r2SCAN0 gives BiCu3O2(SeO3)2Cl (space group Pmmn) a calculated E_gap of 4.7 eV.